Simulation summary

Compound  System  Theory  Remark  Energy change on moving the solute from a substitutional site in bulk CuAl2 to the segregation site [eV]
Mn substituted for Cu at the (211) twin boundary of θ-phase CuAl2  substituting for Cu 3.1 Å from the boundary plane, one solute atom per 0.74 nm²  r²SCAN  not checked against measurements  -0.13